Simulation summary

| Formula | Case | Functional | Remark | Mean length of the bonds involved in the stretch [Å] |
|---|---|---|---|---|
| α-cristobalite SiO2(101) surface with 4.9 single silanol groups per nm² | band of the O-H stretch of hydrogen-bonded OH bonded to Si (one mode per cell) at the reacting site after the step O-HfBr3* + NH3 → O-HfBr2(NH2)* + HBr (earlier: HfBr4 binds at O-H and loses Br as HBr), in-plane cell area of 1.6 nm² | PBEsol | another conformer than in r2SCAN+rVV10; the product may have lower forms | 1.024 |